Computed values

HSE06+D3(BJ) run on Zr₂TiS₂Se₄ (space group P3m1), +2% (0001) biaxial strain, out-of-plane dimension fixed finished: calculated minimum direct energy gap = 0.950 eV